| Formula | System | Method | Remark | Result |
|---|---|---|---|---|
| α-Al$_2$O$_3$ | Zn-C pair (Zn$_\text{Al}$–C$_\text{O}$), 0 charge state, S = 1/2, symmetry close to C1 | PBEsol on HSE06 geometries | this charge is never the stable one | net spin on all the Al atoms 0.07 electrons; net spin on all the C atoms 0.63 electrons; net spin on all the O atoms 0.25 electrons; net spin on all the Zn atoms 0.04 electrons |
| 2H-AlN | O-O pair (O$_\text{N}$–O$_\text{N}$), -1 charge state, S = 1/2, symmetry close to C1 | HSE06 | this charge is never the stable one | net spin on all the Al atoms 0.68 electrons; net spin on all the N atoms 0.29 electrons; net spin on all the O atoms 0.03 electrons |